Computed values

With r2SCAN ΔSCF on r2SCAN+rVV10 geometries, we obtain for a surface Hf atom (bonded to 6 O, and to Cl of the adsorbate; 2.0 Å below the adsorbate-free surface's top heavy atom) beside intact adsorbed HfCl4 on hydroxylated m-HfO$_{2}$($\bar{1}$11) surface with terminal OH, bridging OH and H$_{2}$O coverages of 2.3, 2.3 and 2.3 nm⁻² (θ = 0.76 nm⁻²) (remark: its lab check passed, but had no case like this; a bond of the surface opens; less sure for a transition metal in a compound) a Hf 4f7/2 core-level shift with respect to the substrate line of 0.35 eV, an initial-state term of ΔE$_{B}$(Hf 4f7/2) relative to the substrate line of 0.29 eV and a Hf 4f7/2 core-level shift from the substrate line (final-state part only) of 0.06 eV.